| Compound | Symmetry | Theory | Calculated E_gap [eV] |
|---|---|---|---|
| Sn₅Te₆ | No. 2 | DFT-r2SCAN | 0.0 |